DFT results

crystal & space group & case & functional & remark & result \\
\hline
C$_2$Cl$_{16}$Si$_6$ & P$\bar{1}$, triclinic & at a pressure of 3 GPa & HSE06+D3 & doubtful & hole mass (harmonic mean over directions) 2.537 m_e \\
ZrTi2PtSi4 & Pm & +1.6% biaxial strain in the (001) plane, other dimensions held & AM05 & - & density of states within about 0.2 eV of the Fermi level 0.531 states/eV per atom \\
K$_2$CdSiTe$_4$ & I$\bar{4}$2m, tetragonal & - & r2SCAN meta-GGA & - & electron effective mass 0.37 m_e \\
Sr$_2$SiCN$_4$ & C2/m, monoclinic & (001) plane strained biaxially by -2.4% & DFT (PBEsol) & without LO-TO splitting & highest zone-center phonon 2019 cm-1 \\